Simulation summary

| crystal | system | method | remark | E(adsorbed products) − E(separated reactants), with the surface annealed [eV] |
|---|---|---|---|---|
| OH-terminated amorphous SiO$_{2}$ (4.1 OH nm⁻²) | reaction BuPO3H2 → O2P(OH)Bu* + H* (by O-H scission, opening one of the surface's Si-O bonds; BuPO3H2 = butylphosphonic acid), 1.45 nm² cell | optB88-vdW//r²SCAN+rVV10 | not checked against measurements; one patch of a glass that a learned potential made; the slab has a lower form | -1.51 |